Simulation summary

We ran DFT (r2SCAN) on Au at an Zr site in a-Zr41Si11N48 (mean value over the sites sampled) (remark: not checked against measurements; a learned potential made the glass; some hops differ from the host atom's; only 2 sites gave a value; sites were chosen for an easy hop of the host's atom) and found that its vacancy binding energy, E_b, with a neighbouring Zr vacancy (positive if attractive) is -0.42 eV and its vacancy-hop activation energy relative to Zr self-diffusion (migration barrier difference minus binding energy) is -1.70 eV.
We ran PBEsol on r²SCAN geometries on Ag at an Zr site in a-Ni50Zr50 (mean value over the sites sampled) (remark: not checked against measurements; a learned potential made the glass; only 1 site gave a value; sites were chosen for an easy hop of the host's atom) and found that its vacancy binding energy, E_b, with a neighbouring Zr vacancy (positive if attractive) is -0.18 eV and its jump barrier into an adjacent zirconium vacancy is 0.36 eV.
We ran DFT (r2SCAN) on Hf at an Zr site in a-Ni50Zr50 (mean value over the sites sampled) (remark: not checked against measurements; a learned potential made the glass; only 2 sites gave a value; sites were chosen for an easy hop of the host's atom) and found that its vacancy binding energy, E_b, with a neighbouring Zr vacancy (positive if attractive) is -0.06 eV and its jump barrier into an adjacent zirconium vacancy is 0.20 eV.